First-principles data

Task: estimate the r²SCAN result for Ni₆PtSb [Fm3̄m].
Answer: minimum nickel–platinum bond distance d_min 2.59 Å and minimum nickel–antimony bond distance d_min 2.59 Å

Q: What does r²SCAN give for Re4Ge7 [P-4c2]?
A: The minimum rhenium–germanium bond distance d_min is 2.47 Å.